Calculated properties

[BLYP] tetragonal Mg1 Mo1 Rh2 in P4/mmm (remark: doubtful): mean Fermi velocity = 4.537 10⁵ m/s
[vdW-DF3-opt2] orthorhombic tin triphosphide (SnP3) in Pmm2 (remark: doubtful): mean Fermi velocity = 5.526 10⁵ m/s